Task: estimate the r2SCAN meta-GGA result for Sc2ON (10-11) (space group P63/mmc).
Answer: surface energy 1.72 J/m²

Q: What does DFT-LDA give for Al2BeThYSi3 (01-13) (space group P3m1)?
A: The surface energy is 1.26 J/m².

Q: What does r2SCAN+rVV10 give for the (11-23) surface of KW3Te3 (space group R-3)?
A: The surface energy is 0.60 J/m².

Q: What does r2SCAN+rVV10 give for the (210) surface of Ba2BiAlS5 (space group Pnma)?
A: The surface energy is 0.49 J/m².

Q: What does r2SCAN meta-GGA give for the (221) surface of Gd3GaO6 (space group Cmc21) (remark: may be polar)?
A: The surface energy is 1.19 J/m².

Task: estimate the r2SCAN meta-GGA result for TiCuS2 (0001) (space group R3m).
Answer: surface energy 1.05 J/m²

Task: estimate the r2SCAN+rVV10 result for Sr4GeTe2 (010) (space group Pbam).
Answer: surface energy 0.58 J/m²

Task: estimate the r2SCAN meta-GGA result for SnPd2Ho (331) (space group Fm-3m).
Answer: surface energy 1.27 J/m²